We ran rev-vdW-DF2//r2SCAN+rVV10 on the reaction [CHO2]* + Ru(EtCp)2 → EtCp* + [CHO2]Ru(EtCp) (Ru(EtCp)2 = bis(ethylcyclopentadienyl)ruthenium) at a full inhibitor layer of HCOOH (bound by HCOOH + OH* → CHO2* + H2O; 1.4 per nm²) on methylated amorphous SiO2 with 2.8 Si-CH3/nm² and 1.4 OH/nm² (model of SiOCH) (1.45 nm² periodic slab model) (remark: not checked against measurements; from a constrained structure, not a true saddle; one patch of a glass that a learned potential made; the slab may have a lower form) and found that its ΔE‡ relative to the separated reactants is 2.70 eV and its activation barrier from the adsorbed state is 3.31 eV.
When the reaction RuO4 → RuO3* + O* at a full inhibitor layer of butylphosphonic acid (bound by BuPO3H2 → PC4H10O3* + ½ H2; 5.7 per nm²) on bare (0001) face of ruthenium (1.57 nm² periodic slab model) is calculated with r2SCAN+rVV10 (remark: not checked against measurements; from a constrained structure, not a true saddle; includes a rearrangement of the surface; the inhibitors move aside, over an unknown barrier; the reference layer relaxed to a lower form; the top may be a constrained point on the way into the layer), the ΔE‡ relative to the separated reactants is 0.93 eV and the shift of the transition-state energy by the inhibitor, inhibited less uninhibited surface, each at its best site is 6.20 eV.